Simulation summary

orthorhombic NbSr2KO5 (No. 71)
functional: r2SCAN
ΔE(VB1–VB2): 0.18 eV

Na3Ca3AlP4 (P63mc)
functional: r2SCAN
ΔE(VB1–VB2): 0.19 eV

monoclinic H2ClI (No. 8)
functional: r2SCAN+rVV10
ΔE(VB1–VB2): 0.50 eV

CaMgTe2 (Pmmn)
functional: r2SCAN+rVV10
ΔE(VB1–VB2): 0.02 eV

monoclinic Cs3HS2O8 (No. 12)
functional: r2SCAN
ΔE(VB1–VB2): 0.00 eV

FeAsP (Pmn21)
functional: r2SCAN
ΔE(VB1–VB2): 0.00 eV

RbCdInP2 (C2/m)
functional: r2SCAN+rVV10
ΔE(VB1–VB2): 0.08 eV

C8H10N4OS2 (P21)
functional: r2SCAN+rVV10
ΔE(VB1–VB2): 0.00 eV

Sr2BiGaO6 (P21/c)
functional: r2SCAN
ΔE(VB1–VB2): 0.00 eV

tetragonal NaSbBr2F4 (No. 84)
functional: r2SCAN
ΔE(VB1–VB2): 0.00 eV

cubic TiNa8As4 (No. 227)
functional: r2SCAN
ΔE(VB1–VB2): 0.00 eV

stibiotantalite (TaSbO4)
functional: r2SCAN
ΔE(VB1–VB2): 0.00 eV